Simulation summary

Q: What does r2SCAN+rVV10 give for the (310) surface plane of carbon monoxide (CO) (space group Pnma, orthorhombic)?
A: The surface energy is 0.05 J/m².

Q: What does r2SCAN+rVV10 give for the (111) surface plane of HfCuSiAs (space group P4/nmm, tetragonal)?
A: The surface energy is 1.77 J/m².

Task: estimate the r2SCAN+rVV10 result for the (11-20) surface plane of wurtzite magnesium telluride (space group P63mc, hexagonal).
Answer: surface energy 0.44 J/m²

Task: estimate the r²SCAN result for the (21-30) surface of CaNi4B (space group P6/mmm) (no spin).
Answer: surface energy 2.01 J/m²

Task: estimate the r²SCAN result for the (10-1) surface of CaAl2O4 (space group P21/c).
Answer: surface energy 1.49 J/m²

Task: estimate the r²SCAN result for the (112) surface plane of KSrBi2 (space group P4/mmm, tetragonal).
Answer: surface energy 0.32 J/m²

Q: What does r²SCAN give for the (110) surface plane of In3GaP4 (space group P-43m, cubic)?
A: The surface energy is 0.74 J/m².

Q: What does r²SCAN give for the (301) surface plane of Na2ZnSiS4 (space group I-4, tetragonal)?
A: The surface energy is 0.45 J/m².

Q: What does r²SCAN give for the (20-21) surface of HfSbH (space group P-6m2)?
A: The surface energy is 1.20 J/m².

Q: What does r²SCAN give for the (11-20) surface plane of Pd3AuGa4 (space group R3, rhombohedral)?
A: The surface energy is 1.14 J/m².

Task: estimate the r²SCAN result for the (112) surface of DyTaN2 (space group Pnma).
Answer: surface energy 1.74 J/m²

Q: What does r²SCAN give for the (11-2) surface plane of Mg2IrGe2 (space group C2/m, monoclinic)?
A: The surface energy is 1.06 J/m².

Task: estimate the r²SCAN result for the (100) surface plane of Co10AlB3 (space group Fm-3m, cubic).
Answer: surface energy 2.72 J/m²

Task: estimate the r²SCAN result for the (011) surface of CaSc2Se4 (space group P2/m).
Answer: surface energy 0.57 J/m²

Q: What does r²SCAN give for the (201) surface plane of L10 iron palladium (space group P4/mmm, tetragonal)?
A: The surface energy is 1.92 J/m².

Q: What does r²SCAN give for the (101) surface plane of monoclinic strontium metaniobate?
A: The surface energy is 1.00 J/m².

Task: estimate the r²SCAN result for the (101) surface plane of Nb3WMo6 (space group P21/m, monoclinic).
Answer: surface energy 3.30 J/m²

Q: What does r²SCAN give for the (111) surface of Ti2Be2Ga (space group P4/mbm)?
A: The surface energy is 2.44 J/m².

Task: estimate the r²SCAN result for the (001) surface plane of Ba3Si2As4 (space group C2/c, monoclinic).
Answer: surface energy 0.38 J/m²

Task: estimate the r²SCAN result for the (10-10) surface plane of Nb3AlC2 (space group P63/mmc, hexagonal).
Answer: surface energy 2.15 J/m²

Task: estimate the r²SCAN result for the (110) surface plane of Ag2In2TeS3 (space group C2, monoclinic).
Answer: surface energy 0.36 J/m²

Task: estimate the r²SCAN result for the (321) surface plane of Ni4Al3Si (space group Im-3m, cubic) (nonmagnetic calculation).
Answer: surface energy 1.79 J/m²

Task: estimate the r²SCAN result for the (102) surface plane of HgPb3 (space group P4/mmm, tetragonal).
Answer: surface energy 0.30 J/m²

Task: estimate the r²SCAN result for the (0001) surface of InGeTe (space group R-3m).
Answer: surface energy 0.03 J/m²